hybrid DFT (HSE06) gives TaVMo2 in Cmmm (remark: without LO-TO splitting) a highest zone-center phonon frequency of 265 cm⁻¹.
hybrid DFT (HSE06) gives Au3Sn4 in C2/m an elastic Debye temperature of 154.3 K.
optB88-vdW predicts that Ni2B in I4/mcm (-1% biaxial strain in the (001) plane) has a calculated band gap of 0.00 eV. Measurements on unstrained Ni2B (I4/mcm) find a band gap of 0 eV (metallic, no gap).
DFT (r2SCAN) predicts that Mg3TiRh4 in R-3m has a formation energy of -0.69 eV per atom.